First-principles data

DFT (PBEsol) gives O at the Σ3(112)[1-10] symmetric tilt GB in fcc Cu (segregant areal density 1.6 nm^-2) (remark: the same calculation in r2SCAN missed its lab check) a segregation energy from its most stable site in bulk Cu (negative if bound) (most stable site) of -0.77 eV.